Calculated properties

α-cristobalite SiO$_2$(101) surface with 4.9 single silanol groups/nm², reaction O-H* + Si2H6 → O-SiH2(SiH3)* + H2 (first ligand exchange), 1.63 nm² surface cell | r²SCAN+rVV10 (remark: not checked against measurements) | energy of adsorption of the unreacted species (exothermic taken as negative) -0.35 eV | energy of reaction ΔE$_r$ (reactants and products both separated) -0.93 eV | net energy change for adsorption plus surface reaction, starting from separated reactants and excluding product desorption -0.99 eV | energy cost of releasing the product molecule from the surface into the gas phase 0.06 eV
the gas-phase dissociation SnH2(OMe) → SnH2 + OCH3 | PBE0-D3(BJ)//ωB97X-D3(BJ) (remark: not checked against measurements) | bond dissociation energy at 0 K 2.09 eV
the gas-phase dissociative electron attachment e⁻ + BuPO3H2 → CH2CH2P(O)(OH)2⁻ (rearranged) + C2H5, parent molecule: butylphosphonic acid | B2GP-PLYP-D3(BJ)//ωB97X-D3(BJ) (remark: not checked against measurements) | thermodynamic threshold energy at 0 K 0.22 eV
diamond (C), $\mathrm{In_{C}}$, μ$_i$ = μ$_i$(pure element) for every species | HSE06 hybrid DFT (remark: not converged with the cell's size; not checked against measurements) | formation energy ΔE$_f$ with the Fermi level at the center of the bandgap 14.27 eV | lowest-formation-energy charge state at midgap -1 e | formation energy E$_f$ of the defect with charge +1 for a Fermi level at the top of the valence band 14.61 eV | formation energy E$_f$ of the defect with charge 0 for a Fermi level at the top of the valence band 15.34 eV | formation energy E$_f$ of the defect with charge -1 for a Fermi level at the top of the valence band 16.92 eV
Si2N2O [Cmc21], C on N's site next to a vacancy of N, charge +3, spin 1/2, about C1 symmetry | r²SCAN on HSE06 geometries | total spin population on the C atoms 0.79 electrons | total spin population on the N atoms 0.10 electrons | total spin population on the O atoms 0.07 electrons | total spin population on the Si atoms 0.03 electrons
gas-phase reaction PCl2(OH) → PCl2 + OH | PBE0-D3(BJ) | d$_{reactant}$(P-O), leaving ligand 1.604 Å | total Wiberg-Mayer bond order to the leaving ligand 0.91 | relaxed force constant of the cleaved bond, before cleavage 480 N/m | net Bader charge on the leaving group in the reactant -0.75 e | electronic dissociation energy to unrelaxed fragments 406 kJ/mol
amorphous HfO2 with 6.7 OH per nm², HfCl4 adsorbed on a full inhibitor layer of hexanethiol (bound by HexSH + OH* → C6H13S* + H2O; 4.2 per nm²), 1.19 nm² cell | HSE06-D3(BJ)//r²SCAN+rVV10 (remark: not checked against measurements; includes a rearrangement of the surface; one patch of a glass that a learned potential made; the adsorbed precursor has a lower state, perhaps behind a barrier) | molecular E$_{ads}$, negative for exothermic adsorption -1.15 eV
gas-phase reaction InEt3 → InHEt2 + C2H4 | PBE0-D3(BJ) (remark: not checked against measurements) | reaction enthalpy at 298 K 110.3 kJ/mol | reaction entropy change at 298 K, 1 bar 152 J/(mol K)